First-principles data

compound  symmetry  system  method  remark  result
ordered W₀.₅Mo₀.₅O₃  Pm  vanadium-for-W substitution, 1 out of 4  rev-vdW-DF2  doubtful  net spin moment of the cell 0.331 μB; largest spin moment on one atom 0.030 μB
MgKSb  P4/nmm  (100)-oriented surface, 14.5 Å thick  HSE06@PBE  -  electron affinity 2.42 eV